When CaMgS2 in R-3m (on the lattice of SrMgS2) is calculated with MACE-MPA-0 (machine-learned potential), the bulk elastic modulus is 41 GPa.